First-principles data

## orthorhombic Fe-Bi compound FeBi [Cmcm]
PBEsol results
remark: not the ground state
density: 11.39 g/cm³
mean distance to the nearest neighbour: 2.709 Å
lattice constant a: 3.846 Å
lattice constant b: 7.428 Å
lattice constant c: 5.407 Å
mean distance from the Bi site to its 6 nearest neighbours: 2.715 Å

## tetragonal Ru-Fe-Pd compound RuFe$_2$Pd [P4/mmm]
PBEsol results
remark: not the ground state
density: 10.16 g/cm³
mean distance to the nearest neighbour: 2.547 Å
lattice constant a: 2.972 Å
lattice constant c: 5.905 Å
mean distance from the Pd site to its 14 nearest neighbours: 2.764 Å

## tetragonal Fe$_3$Ag$_3$Sb$_2$ (iron silver antimonide) [P4mm]
PBEsol results
density: 9.488 g/cm³
mean distance to the nearest neighbour: 2.648 Å
lattice constant a: 3.969 Å
lattice constant c: 8.161 Å
mean distance from the Fe site to its first shell of neighbours: 2.677 Å

## tetragonal Fe-Pd-Pt-Ni compound FePd$_3$PtNi$_3$ [P$\bar{4}$m2]
PBEsol results
density: 12.11 g/cm³
mean distance to the nearest neighbour: 2.556 Å
lattice constant a: 3.725 Å
lattice constant c: 7.375 Å
mean distance from the Pd site to its 12 nearest neighbours: 2.647 Å

## rhombohedral In (indium metal) [R$\bar{3}$m]
PBEsol results
density: 7.430 g/cm³
mean distance to the nearest neighbour: 3.142 Å
lattice constant a: 3.515 Å
lattice constant c: 7.196 Å
mean distance from the In site to its 6 nearest neighbours: 3.142 Å
measured: In (A6, I4/mmm): density 7.31 g/cm³ (298 K)

## SnO2 [I-4]
PBE results
density: 3.428 g/cm³
mean distance to the nearest neighbour: 1.959 Å
lattice constant a: 10.05 Å
lattice constant c: 5.786 Å
mean distance from the Sn site to its 4 nearest neighbours: 1.961 Å
measured: SnO2 (cassiterite, P42/mnm): density 6.993 g/cm³

## monoclinic Pt-Li-Pd compound Pt$_3$LiPd [P2$_1$/m]
PBEsol results
density: 16.23 g/cm³
mean distance to the nearest neighbour: 2.678 Å
lattice constant a: 4.663 Å
lattice constant b: 2.717 Å
lattice constant c: 11.40 Å
β of the conventional cell: 98.30 °

## HfNbCN [R3m]
PBEsol results
density: 10.94 g/cm³
mean distance to the nearest neighbour: 2.228 Å
lattice constant a: 3.167 Å